DFT results

According to PBEsol, a (1 0 0) slab of Mg5HfAu6 intermetallic (C2/m) (slab thickness = 13.9 Å) has a specific surface energy of 0.92 J/m2. According to N12, a (1 0 0) slab of Co6Pd intermetallic (I4/mmm) (slab thickness = 6.3 Å) (remark: doubtful: it includes the strain energy of another functional's geometry) has a specific surface energy of 2.44 J/m2. At the HSE12s level, a (1 0 0) slab of TaNi5 intermetallic (C2/m) (slab thickness = 3.8 Å) (remark: doubtful: it includes the strain energy of another functional's geometry) shows a specific surface energy of 2.33 J/m2. At the r2SCAN level, a (0 0 1) slab of manganese phosphide Mn3P (Cmcm) (slab thickness = 8.6 Å) (remark: not the ground state) shows a specific surface energy of 1.24 J/m2. According to PBEsol, Al2GaP2Sb (0 1 0) (Cm) (slab thickness = 4.0 Å) has a specific surface energy of 0.62 J/m2. At the PET-OMAD-S (machine-learned potential) level, the (101) surface of Ti4WGe3 (I4/mcm) (9.0 Å film) shows a specific surface energy of 1.98 J/m2. According to PBEsol, a (1 1 0) slab of TiVMoCo intermetallic (F-43m) (slab thickness = 4.2 Å) has a specific surface energy of 2.58 J/m2. At the PBEsol level, ordered MgGe0.5Si0.5O3 (0 1 0) (P2_1/c) (slab thickness = 10.1 Å) shows a specific surface energy of 1.46 J/m2. According to r2SCAN+rVV10, a (0 0 1) slab of TiV3 intermetallic (Cmcm) (slab thickness = 8.4 Å) has a specific surface energy of 2.55 J/m2. According to PBEsol, a (10-10) slab of IrRh2NiAl4 intermetallic (R-3m) (slab thickness = 3.6 Å) has a specific surface energy of 2.34 J/m2. At the optB88-vdW level, a (0 0 1) slab of gallium vanadium oxide GaVO4 (C2/m) (slab thickness = 12.4 Å) (remark: doubtful: it includes the strain energy of another functional's geometry) shows a specific surface energy of 0.45 J/m2. At the HSE12s+SOC level, the (101) surface of Zr4AuAs (P4/mcc) (4.2 Å film) (remark: doubtful: it includes the strain energy of another functional's geometry) shows a specific surface energy of 1.63 J/m2.